hybrid DFT (HSE06) gives Sr₂ScAuO₆ in Fm3̄m, #225 (remark: doubtful) a CBM effective mass of 0.54 mₑ.